Calculated properties

compound	space group	system	method	frequency at 50% cumulative lattice thermal conductivity [1/cm]	frequency at 90% cumulative lattice thermal conductivity [1/cm]
AlSb	P42/mnm	at 300 K	r2SCAN+rVV10	50	94